Calculated properties

Calculations on a sheet of 1T-HfSe2 (P-3m1) (1 layer) with LDA yield an IP of 5.58 eV. Calculations on a (100)-oriented MgSiO3 surface (C2/m) (d_slab = 12.3 Å) with PBEsol yield an IP of 7.75 eV. Calculations on a (11-20)-oriented GaSrSiH surface (P3m1) (d_slab = 8.4 Å) with HSE06@PBE yield an IP of 4.21 eV. In the lab, CsPbBr3 (Pnma) shows an ionisation energy of 5.91 eV (film, UPS). With PBE+D3(BJ), we obtain for the (010) surface of orthorhombic CsPbBr3 (Pnma) (9.1 Å film) an IP of 5.76 eV.